Formula, Symmetry, Theory, Result
Y2CuO4, Cmce, r2SCAN, maximum sphere-projected spin moment 0.50 μB; average spin splitting in the highest 1 eV of occupied states 0.008 eV; average spin splitting within 1 eV above the conduction band minimum 0.002 eV; energy difference E_non-AM − E_AM between the most stable non-altermagnetic and altermagnetic orders 0.0 meV per magnetic atom
La2CoCu, P21/m, r2SCAN, maximum sphere-projected spin moment 1.27 μB
Ba2IrO5, Pnma, r2SCAN, maximum sphere-projected spin moment 1.02 μB; energy difference E_non-AM − E_AM between the most stable non-altermagnetic and altermagnetic orders -55 meV per magnetic atom
Ti2FePt2CuAl2, P-4m2, r2SCAN, maximum sphere-projected spin moment 2.20 μB